Calculated properties

At the LAK on r2SCAN geometries level, a Zn atom (bonded to 4 O at 1.86 to 2.18 Å) in InGaZnO4 (amorphous, low density, 5.53 g/cm³) (defect-free quenched configuration #2) (remark: such values missed their lab check; a learned potential made the glass) shows a ⁶⁷Zn C_Q of -38.0 MHz.